Simulation summary

We ran DFT-r2SCAN on LiSnGaF6 (P312) and found that its formation energy is -2.79 eV per atom.